Simulation summary

## Mn₄Ta₂O₉ [P3̄c1], double counting: following, kelvin: 600
PBEsol+DMFT at 600 K results
magnetic-ion PDOS normalized to the total DOS at the poorer DMFT gap edge (0 when the gap is absent or determined by a wide band): 3 %

## rutile CrO₂, double counting: following, kelvin: 600
PBEsol+DMFT at 600 K results
magnetic-ion PDOS normalized to the total DOS at the poorer DMFT gap edge (0 when the gap is absent or determined by a wide band): 0.0 %
mean persistent Cr moment (DMFT): 1.9 μ_B

## tephroite (Mn₂SiO₄), double counting: following, kelvin: 600
PBEsol+DMFT at 600 K results
magnetic-ion PDOS normalized to the total DOS at the poorer DMFT gap edge (0 when the gap is absent or determined by a wide band): 0.0 %
mean persistent Mn moment (DMFT): 4.9 μ_B

## BeMnSiO4 [I-4], u: 6.8, double counting: following, kelvin: 600
PBEsol+DMFT at 600 K with U = 6.8 eV and no U on the anions results
magnetic-ion PDOS normalized to the total DOS at the poorer DMFT gap edge (0 when the gap is absent or determined by a wide band): 0.0 %

## La₂NiFeO₆ [R3̄], double counting: following, kelvin: 600
PBEsol+DMFT at 600 K results
magnetic-ion PDOS normalized to the total DOS at the poorer DMFT gap edge (0 when the gap is absent or determined by a wide band): 0.0 %

## Mn₂CrSe₃ [P6₃/mcm], double counting: following, kelvin: 600
PBEsol+DMFT at 600 K results
magnetic-ion PDOS normalized to the total DOS at the poorer DMFT gap edge (0 when the gap is absent or determined by a wide band): 0.0 %

## Y₃CrO₆ [R3], double counting: following, kelvin: 1200
PBEsol+DMFT at 1200 K results
magnetic-ion PDOS normalized to the total DOS at the poorer DMFT gap edge (0 when the gap is absent or determined by a wide band): 77 %

## infinite-layer SrCuO₂, u: 12.0, double counting: following, kelvin: 600
PBEsol+DMFT at 600 K with U = 12 eV results
magnetic-ion PDOS normalized to the total DOS at the poorer DMFT gap edge (0 when the gap is absent or determined by a wide band): 0.0 %

## B2 CoGa, double counting: fixed, kelvin: 600
PBEsol+DMFT at 600 K with a fixed double counting results
magnetic-ion PDOS normalized to the total DOS at the poorer DMFT gap edge (0 when the gap is absent or determined by a wide band): 0.0 %

## BaVO3 [Pm-3m], double counting: following, kelvin: 600
PBEsol+DMFT at 600 K results
magnetic-ion PDOS normalized to the total DOS at the poorer DMFT gap edge (0 when the gap is absent or determined by a wide band): 0.0 %

## VReF₆ [P4/mmm], double counting: following, kelvin: 600
PBEsol+DMFT at 600 K results
magnetic-ion PDOS normalized to the total DOS at the poorer DMFT gap edge (0 when the gap is absent or determined by a wide band): 0.0 %

## La₂FeO₂S₂ [Ibam], u: 6.5, double counting: following, kelvin: 600
PBEsol+DMFT at 600 K with U = 6.5 eV results
magnetic-ion PDOS normalized to the total DOS at the poorer DMFT gap edge (0 when the gap is absent or determined by a wide band): 64 %

## Fe₃O₄ [I4₁/amd], double counting: following, kelvin: 600
PBEsol+DMFT at 600 K results
magnetic-ion PDOS normalized to the total DOS at the poorer DMFT gap edge (0 when the gap is absent or determined by a wide band): 55 %

## B2 MnZn [Pm3̄m], double counting: fixed, kelvin: 600
PBEsol+DMFT at 600 K with a fixed double counting results
magnetic-ion PDOS normalized to the total DOS at the poorer DMFT gap edge (0 when the gap is absent or determined by a wide band): 0.0 %
mean persistent Mn moment (DMFT): 3.2 μ_B

## ZrCo₂Zn [Fm3̄m], double counting: fixed, kelvin: 600
PBEsol+DMFT at 600 K with a fixed double counting results
magnetic-ion PDOS normalized to the total DOS at the poorer DMFT gap edge (0 when the gap is absent or determined by a wide band): 0.0 %

## Li₂MnO₂ [P3̄m1], double counting: following, kelvin: 600
PBEsol+DMFT at 600 K results
magnetic-ion PDOS normalized to the total DOS at the poorer DMFT gap edge (0 when the gap is absent or determined by a wide band): 0.0 %

## Sr₃FeN₃ [P6₃/m]
PBEsol+DMFT at 600 K results
magnetic-ion PDOS normalized to the total DOS at the poorer DMFT gap edge (0 when the gap is absent or determined by a wide band): 0.0 %
mean persistent Fe moment (DMFT): 2.2 μ_B

## Ag₂CrO₂ [P3̄m1]
PBEsol+DMFT at 600 K results
magnetic-ion PDOS normalized to the total DOS at the poorer DMFT gap edge (0 when the gap is absent or determined by a wide band): 0.0 %
mean persistent Cr moment (DMFT): 2.9 μ_B

## Gd₂MnFeC₄ [Amm2], double counting: fixed, kelvin: 600
PBEsol+DMFT at 600 K with a fixed double counting results
magnetic-ion PDOS normalized to the total DOS at the poorer DMFT gap edge (0 when the gap is absent or determined by a wide band): 0.0 %

## MnSO₄ [I4̄2m], double counting: following, kelvin: 600
PBEsol+DMFT at 600 K results
magnetic-ion PDOS normalized to the total DOS at the poorer DMFT gap edge (0 when the gap is absent or determined by a wide band): 0.0 %

## SrCoGe₂O₆ [R3], double counting: following, kelvin: 600
PBEsol+DMFT at 600 K results
magnetic-ion PDOS normalized to the total DOS at the poorer DMFT gap edge (0 when the gap is absent or determined by a wide band): 0.0 %
mean persistent Co moment (DMFT): 2.9 μ_B

## MnTcO₃ [R3̄], j: 0.4, double counting: following, kelvin: 600
PBEsol+DMFT at 600 K with J = 0.4 eV results
magnetic-ion PDOS normalized to the total DOS at the poorer DMFT gap edge (0 when the gap is absent or determined by a wide band): 49 %

## Ba2VO4 [I4/mmm], u: 7.0, double counting: following, kelvin: 600
PBEsol+DMFT at 600 K with U = 7 eV results
magnetic-ion PDOS normalized to the total DOS at the poorer DMFT gap edge (0 when the gap is absent or determined by a wide band): 81 %

## cubic Laves phase LuCo₂, double counting: fixed, kelvin: 600
PBEsol+DMFT at 600 K with a fixed double counting results
magnetic-ion PDOS normalized to the total DOS at the poorer DMFT gap edge (0 when the gap is absent or determined by a wide band): 0.0 %

## cubic perovskite BaMoO3 [Pm-3m]
PBEsol+DMFT at 600 K results
magnetic-ion PDOS normalized to the total DOS at the poorer DMFT gap edge (0 when the gap is absent or determined by a wide band): 0.0 %

## Cr₃GeN [Cmcm], double counting: fixed, kelvin: 600
PBEsol+DMFT at 600 K with a fixed double counting results
magnetic-ion PDOS normalized to the total DOS at the poorer DMFT gap edge (0 when the gap is absent or determined by a wide band): 0.0 %

## SrNi12 [I4/mmm], double counting: fixed, kelvin: 600
PBEsol+DMFT at 600 K with a fixed double counting results
magnetic-ion PDOS normalized to the total DOS at the poorer DMFT gap edge (0 when the gap is absent or determined by a wide band): 0.0 %

## LiFe₆Ge₆ [P6/mmm], double counting: fixed, kelvin: 600
PBEsol+DMFT at 600 K with a fixed double counting results
magnetic-ion PDOS normalized to the total DOS at the poorer DMFT gap edge (0 when the gap is absent or determined by a wide band): 0.0 %

## ScNi₄As₂ [P4₂/mnm]
PBEsol+DMFT at 600 K with a fixed double counting results
magnetic-ion PDOS normalized to the total DOS at the poorer DMFT gap edge (0 when the gap is absent or determined by a wide band): 0.0 %

## LuNi₄Sn [F4̄3m], double counting: fixed, kelvin: 600
PBEsol+DMFT at 600 K with a fixed double counting results
magnetic-ion PDOS normalized to the total DOS at the poorer DMFT gap edge (0 when the gap is absent or determined by a wide band): 0.0 %

## Cu2NiO4 [Fd-3m], double counting: following, kelvin: 600
PBEsol+DMFT at 600 K results
magnetic-ion PDOS normalized to the total DOS at the poorer DMFT gap edge (0 when the gap is absent or determined by a wide band): 0.0 %

## Ti₄Mn₄H [P4/mmm], double counting: fixed, kelvin: 600
PBEsol+DMFT at 600 K with a fixed double counting results
magnetic-ion PDOS normalized to the total DOS at the poorer DMFT gap edge (0 when the gap is absent or determined by a wide band): 0.0 %